Simulation summary

At the SevenNet-l3i5 (machine-learned potential) level, Cu2RhCoAl4 (P4/mmm) shows a Voigt–Reuss–Hill shear modulus of 27.37 GPa, a modulus of elasticity (Hill average) of 77.51 GPa, an elastic stiffness coefficient c11 of 159.8 GPa, an elastic stiffness coefficient c12 of 157.7 GPa, an elastic stiffness coefficient c13 of 133.6 GPa and an elastic stiffness coefficient c33 of 222.3 GPa.
According to PBE, ZrTiGe2Si2 (P2) (-0.5% biaxial strain in the (001) plane) has an atomic volume of 16 Å3/atom.
According to PBEsol, HfTaNb2N4 (P2/m) (at 5 GPa) has a near-Fermi-level density of states (DOS, window half-width ≈ 0.2 eV) of 0.375 states/eV per atom.
At the PBE level, TiVSi2 (Cmmm) (at 8 GPa) shows an atomic volume of 13 Å3/atom.
At the LAK level, PdCo2RuGe2 (P-6m2) shows a computed Eg of 0.0 eV.
According to PBEsol, InGaAl4N6 (P3m1) (+1.5% biaxial strain in the (0001) plane, other dimensions held) has an average electron effective mass of 0.26 m₀.
According to PBE, BaCaHf2O6 (Fm-3m) has a ρ of 7.305 g/cm³, an avg. NN distance rNN of 2.249 Å, a cell length a of 8.307 Å and an average Hf-site bond length (6 nearest neighbors) of 2.077 Å.
At the PBE level, GaAlNP (R3m) shows a lowest zone-center optical phonon frequency (negative if imaginary) of 116.3 1/cm.